PBEsol gives CrTi3ZrN5 (I4mm) (-2.4% biaxial strain in the (001) plane) a volume of 9 Å³/atom.